- rhombohedral PtNiF6 in R-3, neutral Cu at an interstitial site (Cu_{i}), 32-atom simulation cell, with respect to the elemental phases: PBEsol formation energy 1.84 eV
- RbIn4I5, (100) film, about 11 Å thick ({310} on the underlying cubic axes), with Tl for the outermost In: HSE06 calculated band gap 2.51 eV
- monoclinic RhZrSc4 in C2/m: vdW-DF-cx density of states within about 0.2 eV of the Fermi level 1.003 states/eV per atom
- hexagonal Pt3Ir3V2 in P-6m2, vanadium-site Fe (Fe_{V}) (site 2 of 2), site fraction 1/6: PET-OMat-S (machine-learned potential) substitution energy 1.58 eV
- Cu6ZnO8 in I4/mmm: WC density of states within about 0.4 eV of the Fermi level 0.465 states/eV per atom
- tetragonal LaOBr in P4/nmm, (100)-oriented surface, thickness t = 12.3 Å: HSE06 ionization energy 6.42 eV
- double perovskite PtNiLa2O6: r2SCAN (remark: doubtful) mean electron effective mass 1.43 m_e
- monoclinic In2F3 in C2/m: r2SCAN calculated smallest direct gap 2.200 eV